DFT (PBEsol) predicts that hexagonal TiCu$_{2}$ (space group P6/mmm) has a frequency of the lowest Γ-point optical mode (negative values denote imaginary frequencies) of 80.63 1/cm, a basal-plane ρ$_{e}$-ph at 300 K of 28.00 μΩ·cm, a c-axis electron-phonon resistivity at 300 K of 15.85 μΩ·cm, an electron-phonon coupling constant λ of 0.512 and an electron mean free path at 300 K of 4.282 nm.
DFT (r2SCAN) predicts that rhombohedral TlMnF$_{6}$ (space group R$\bar{3}$) has a DOS near E$_{F}$ (about ±0.2 eV) of 0.297 states/eV per atom and a spin polarization around the Fermi energy of 100 %.
DFT (PBEsol) gives Pd7Cd (space group Fm-3m) (+2.4% uniaxial strain along [110], other dimensions held) a DOS near E$_{F}$ (about ±0.2 eV) of 1.470 states/eV per atom, an E(ε) − E(0) of 6.736 meV atom⁻¹ and a uniaxial stress σ (positive in tension) of 5.672 GPa.
mBEEF gives cubic ScPtPdIn (space group F$\bar{4}$3m) ((111) biaxial strain, ε = -2.4%) a DOS near E$_{F}$ (about ±0.2 eV) of 0.433 states/eV per atom, a mean Fermi velocity ⟨v$_{F}$⟩ of 7.150 10⁵ m/s, an E(ε) − E(0) of 17.00 meV atom⁻¹ and an average in-plane normal stress (+ tensile, − compressive) of -6.556 GPa.